crystal & space group & theory & remark & enthalpy of mixing ΔH$_{mix}$ from the R3m end members HgZn$_{4}$SeTe$_{4}$ and HgMg$_{4}$SeTe$_{4}$ [meV per atom] \\
\hline
Hg2Mg7ZnSe2Te8 & Cm & DFT-HSE06 & doubtful: it includes the strain energy of another functional's geometry & 0.443 \\
HgMg$_{2}$SeTe$_{4}$Zn$_{2}$ & Cm & DFT-PBEsol & - & 10.04 \\